DFT results

According to HSE, an O atom (bonded to 3 Hf at 2.01 to 2.07 Å; 2.4 Å from the defect's centre; 1.2 Å into the amorphous HfO2 from the SiO2/HfO2 interface nearest the channel's lower face) at interstitial H (charge -1; 0.3 Å into the amorphous HfO2 from the SiO2/HfO2 interface nearest the channel's lower face) in a stack of (110) silicon with HfO2 over an interlayer of SiO2 (remark: one small model of the interface) has a ground-state intrinsic atomic orbital (IAO) charge on the oxygen atom of -0.72 e. According to HSE, an O atom (bonded to 3 Al at 1.73 to 1.94 Å; 3.7 Å from the defect's centre; 3.7 Å into the amorphous Al2O3 from the interface) at interstitial H (charge -1; 4.7 Å into the amorphous Al2O3 from the interface) in a stack of amorphous Al2O3 with an amorphous HfO2 overlayer (remark: one small model of the interface) has a ground-state intrinsic atomic orbital (IAO) charge on the oxygen atom of -0.90 e. At the HSE level, an O atom (bonded to 3 Al at 1.80 to 2.09 Å; 3.9 Å from the defect's centre; 2.7 Å into the amorphous Al2O3 from the interface) at interstitial H (charge +1; 0.1 Å into the amorphous Al2O3 from the interface) in a stack of amorphous SiO2 with an amorphous Al2O3 overlayer (remark: one small model of the interface; includes a wider rearrangement of the stack) shows a ground-state intrinsic atomic orbital (IAO) charge on the oxygen atom of -0.90 e. According to HSE, an O atom (bonded to 2 Ge at 1.74 to 1.76 Å with an angle of 128°; 4.2 Å from the defect's centre; at the interface) at a Ge dangling bond (backed by three Ge) (charge 0; spin moment 1 μB; 1.4 Å into the Ge from the interface) in a stack of GeO2 on Ge(001) (remark: one small model of the interface) has a ground-state intrinsic atomic orbital (IAO) charge on the oxygen atom of -0.83 e. According to HSE, an O atom (bonded to 3 Al at 1.71 to 1.86 Å; 5.0 Å from the defect's centre; 5.1 Å into the amorphous Al2O3 from the interface at the Ga face (0001) of Al0.25Ga0.75N) at an O vacancy (charge 0; 3.6 Å into the amorphous Al2O3 from the interface at the Ga face (0001) of Al0.25Ga0.75N) in a stack of Al0.25Ga0.75N(0001) with an overlayer of Al2O3 (remark: one small model of the interface; the glass has partly ordered) has a ground-state intrinsic atomic orbital (IAO) charge on the oxygen atom of -0.93 e. At the HSE level, an O atom (bonded to 1 H at 0.98 Å, 1 Si at 1.68 Å and 1 Hf at 2.33 Å; bonded to the added H; 1.5 Å into the amorphous SiO2 from the interface) at an O vacancy with added 2 H (charge +4; 0.1 Å into the amorphous SiO2 from the interface) in a stack of m-HfO2(001)/a-SiO2 heterostructure (remark: one small model of the interface; the passivant doesn't stay bonded at the defect) shows a ground-state intrinsic atomic orbital (IAO) charge on the oxygen atom of -0.81 e. According to HSE, an O atom (bonded to 1 H at 0.96 Å, 1 Si at 1.68 Å and 1 In at 2.39 Å; bonded to the added H; 2.0 Å into the amorphous SiO2 from the interface) at interstitial H (charge +1; 2.8 Å into the amorphous SiO2 from the interface) in a stack of model 2 of an amorphous SiO2 film on amorphous InGaZnO4 (remark: one small model of the interface) has a ground-state intrinsic atomic orbital (IAO) charge on the oxygen atom of -0.79 e.